compound  symmetry  method  magnetic moment [μB per atom]
Co1 Cu1 Sn4  C2/c  DFT (r2SCAN)  0.0
Co1 Fe1 In2 Ir2 Ti2  P-4m2  DFT (r2SCAN)  0.0
F7 Na3 Yb1  Cm  DFT (r2SCAN)  0.2
I3 Mn3 O9 Sb5  P-1  r2SCAN+U+rVV10  0.0
La1 Sc6 Y1  P-6m2  DFT (r2SCAN)  0.5
U2Ni3PtSi4  P-4m2  DFT (r2SCAN)  0.0
Br4 F2 Nb1 Tl2  I4/mmm  r2SCAN+rVV10  0.0
As1 Pa1 Se1  I4/mmm  DFT (r2SCAN)  0.0
YNi9In2  R-3m  DFT (r2SCAN)  0.3
Li1 Pa2 Rb2 Se6  C2/m  r2SCAN+rVV10  0.1
Al1 Co1 Cu1 O4  P4122  r2SCAN+U  0.1
Ag1 O6 Ru1 Sb1  C2/c  DFT (r2SCAN)  0.2